{"compound": "Co2AlO4", "space_group": "Imma", "method": "r²SCAN", "remark": "not the ground state", "volumetric mass density [g/cm3]": 5.114, "⟨d_NN⟩ [Å]": 1.915, "unit-cell parameter a [Å]": 5.657, "cell parameter along the b axis [Å]": 5.722, "cell parameter along the c axis [Å]": 8.379, "average distance from the Co site to its first coordination shell [Å]": 1.966}
{"compound": "W3TaSi5", "space_group": "Cm", "method": "LDA", "cell volume per atom [Å^3/atom]": 14.2}